gaseous RhBr2⁺, triplet, cation of: rhodium dibromide by ωB97M-V//ωB97X-D3(BJ) (remark: a ground state's spin is unsure) -> electronic spin-state splitting E_quintet − E_triplet 0.21 eV
gaseous CrCp2, name: bis(cyclopentadienyl)chromium by B2GP-PLYP-D3(BJ)//ωB97X-D3(BJ) -> electronic spin-state splitting E_quintet − E_triplet 0.40 eV
gaseous RhOCl, name: chlorooxorhodium by PBE0-D3(BJ)//ωB97X-D3(BJ) -> electronic spin-state splitting E_quintet − E_triplet 0.39 eV
gaseous VI2⁺, triplet, cation of: vanadium diiodide by PBE0-D3(BJ)//ωB97X-D3(BJ) -> electronic spin-state splitting E_quintet − E_triplet 0.49 eV
gaseous Os(OH)2, name: dihydroxoosmium by r2SCAN-D4//ωB97X-D3(BJ) (remark: a ground state's spin is unsure) -> electronic spin-state splitting E_quintet − E_triplet 0.19 eV
gaseous Mo(NMe2)3⁻, triplet, anion of: tris(dimethylamido)molybdenum by r2SCAN-D4//ωB97X-D3(BJ) -> electronic spin-state splitting E_quintet − E_triplet 0.41 eV
gaseous Co(OAc)2⁺, triplet, cation of: bis(acetato)cobalt by PBE0-D3(BJ)//ωB97X-D3(BJ) -> electronic spin-state splitting E_quintet − E_triplet 0.51 eV